Simulation summary

Formula; Space group; Case; Theory; Nearest-neighbour Ti–Al distance, charge state +2 [Å]; Nearest-neighbour Ti–Al distance, charge state +1 [Å]; Nearest-neighbour Ti–Al distance, charge state 0 [Å]
InAl3As4; P-43m; interstitial Ti, an ordered alloy; DD-RSH-CAM; 2.72; 2.66; 2.65